Computed values

beta-Si3N4 (space group P63/m), Au_i center, charge -1, atom: Si with 4 N at 1.73 to 1.74 Å, 4.0 Å from the defect; r²SCAN; Bader charge of Si (ground state) 3.08 e; change in the Bader charge of Si (from the perfect crystal) 0.00 e